{"formula": "ZrTiGe(001)", "sg": "I4/mmm, No. 139", "case": "7.4 Å thick film", "xc": "HISS", "theoretical VBM–CBM gap [eV]": 0.0}